| Crystal | Space group | Case | Method | Remark | Density of states within about 0.4 eV of the Fermi level [states/eV per atom] |
|---|---|---|---|---|---|
| SnGe | R-3m | - | DFT-PBEsol | - | 0.076 |
| SnCuO2 | P4mm, No. 99 | - | PBE+D3(BJ) | doubtful | 0.423 |
| NbMoN2 | Pmm2, No. 25 | - | DFT-PBE | - | 0.404 |
| Fe7Co | I4/mmm, No. 139 | with -2.4% equibiaxial strain applied parallel to (001) | DFT-PBEsol | doubtful | 0.804 |
| Si7C6Ge | Cm | Al substituting for Si (site 2 of 7), 14.3% Al | DFT-r2SCAN | doubtful | 0.102 |
| ordered Cu2Sb0.25As0.75 | Amm2, No. 38 | - | DFT-r2SCAN | - | 0.304 |
| PtAuZn2Ge2 | R3m, No. 160 | Ga atom occupying a Ge lattice site (GaGe) (next to 1 Au, 3 Pt and 6 Zn), 1 in every 8 substituted | DFT-PBE | - | 0.379 |
| TaSi5C6 | P3m1, No. 156 | - | DFT-PBE | - | 0.179 |